DFT results

hexagonal LaBr3 (P63/m) by r2SCAN+rVV10 => E_f -2.30 eV/atom [expt.: formation enthalpy = -907.09 kJ/mol, or -2.3503 eV/atom (298 K)]
LiYNi2P2 (P-3m1) by PBE => E_f -0.98 eV/atom
NaTl3 (I4/mmm) by r²SCAN => E_f -0.09 eV/atom
hexagonal Ni₄CeB (P6/mmm, #191), without spin polarization by r²SCAN => E_f -0.42 eV/atom
monoclinic Cr₃K₂F₉ (Cm, #8) by r2SCAN+U => E_f -2.93 eV/atom
Li2ZnSnS4 (Pc) by r2SCANh => E_f -1.08 eV/atom
KNaCo2O4 (I-4) by r2SCAN+U => E_f -1.39 eV/atom
trigonal CdCl₂ (P-3m1, #164) by HSEsol => E_f -1.25 eV/atom [expt.: CdCl2 (R-3m): formation enthalpy = -391.5 kJ/mol (298 K)]
monoclinic AsTe₂ (C2/m, #12) by r2SCAN+rVV10 => E_f 0.05 eV/atom
orthorhombic YLiSF₂ (Amm2, #38) by r²SCAN => E_f -3.23 eV/atom
Rb3AlF6 (C2/m) by r²SCAN => E_f -3.41 eV/atom
orthorhombic CdNa₂SiS₄ (Pmn2₁, #31) by HSE06 => E_f -1.01 eV/atom
rhombohedral Mg₂BaLi₂Si₂ (R-3m, #166) by r²SCAN => E_f -0.37 eV/atom
triclinic Re₃CuLi₂O₁₂ (P-1, #2) by r²SCAN => E_f -1.78 eV/atom
monoclinic CaHfP₂O₈ (C2/m, #12) by HSE06 => E_f -2.95 eV/atom
orthorhombic Li₂SiN₂ (Ibam, #72) by HSE06 => E_f -0.91 eV/atom